First-principles data

1. wurtzite silicon carbide(11-20) surface, H-passivated thin film, t = 6.2 Å: HSE06@PBE CBM depth below vacuum 1.5 eV
2. CdSnMoO6(11-20) surface in P312, 8.0 Å thick film: HSE06@PBE CBM depth below vacuum 5.1 eV
3. GaAlSb2(11-20) surface in P3m1, 6.5 Å thick film: GGA-PBEsol CBM depth below vacuum 4.6 eV
4. BiSbS3 in C2/m, 2D slab, 2 ML: HSE06@PBE CBM depth below vacuum 4.7 eV